Pca2_1 ZrO2 (111) slab in vacuum (5 cation layers), Ps along c, 1 × (OH⁻ on the + face, H⁺ on the − face) adsorbed per cell of area 46 Å² by r2SCAN+rVV10 (remark: not checked against measurements) => average M–(μ_2-OH) bond length at the P− surface 2.22 Å, avg. Bader partial charge of OH (bound to 2 cations, negative polar surface) -0.71 e
a free-standing (100) film of 6 cation layers cut from polar orthorhombic (Pca21) Hf0.5Zr0.5O2, polar axis c, Hf and Zr in alternate planes, with 1 HF taken up on each face per 26 Å² cell by r2SCAN+rVV10 (remark: not checked against measurements) => ⟨d(M–OH)⟩ for μ_2-OH on the P+ face 2.16 Å, average QTAIM charge of OH with 2 cation neighbors at the surface with positive polarization charge -0.68 e